CoGe$_{3}$La (I4mm) (-1% biaxial strain parallel to (001)) was studied in r2SCAN-L, where its density of states within about 0.2 eV of the Fermi energy equals 0.361 states/eV per atom. Within hybrid DFT (HSE06), HfAuAg (I4mm) is found to have a density of states within about 0.2 eV of the Fermi energy of 0.318 states/eV per atom and an average Fermi velocity of 2.289 10⁵ m/s.